Task: estimate the r2SCANh result for KAgC2O5 (space group P1).
Answer: calculated energy gap 4.2 eV

Q: What does r2SCAN+rVV10 give for BiMnO2F2 (space group C2/c)?
A: The calculated energy gap is 1.3 eV.

Q: What does r2SCAN+rVV10 give for K2IF2 (space group I4/mmm)?
A: The calculated energy gap is 1.0 eV.

Task: estimate the GW (G0W0@r2SCAN) result for KBaBr3 (space group R-3).
Answer: calculated energy gap 7.3 eV